With r2SCAN, we obtain for the coincidence interface of B20 CoSi(001) with N-terminated TiN(111) (6:15 lattice match, 0° rotation, strains of 1.5% and -2.4% in TiN) (remark: an idealized interface; the interface was relaxed in a higher electronic state) a minimum Co-N separation across the interface of 1.83 Å, a minimum Co-Ti separation across the interface of 2.67 Å, a minimum Si-N separation across the interface of 1.73 Å and a minimum Si-Ti separation across the interface of 2.82 Å.